Computed values

At the r2SCAN meta-GGA level, CaAuLi [Imm2] (at 4.5 GPa) shows a distance from Li to its farthest first-shell neighbor of 3.249 angstrom and a relative change in volume ΔV/V$_0$ of -8.492 %.
At the r2SCAN meta-GGA level, Li2Mg2TlGaO6 [C2] (+0.75% biaxial strain in the (001) plane) shows a distance from Li to its farthest first-shell neighbor of 2.349 angstrom and an ε$_⊥$ (normal to the (001) plane) of -0.339 %.
According to r2SCAN meta-GGA, CsLiCu2Br4 [I222] (-0.5% uniaxial strain along [100]) has a distance from Li to its farthest first-shell neighbor of 2.550 angstrom and a mean transverse strain ε$_{trans}$ of 0.197 %.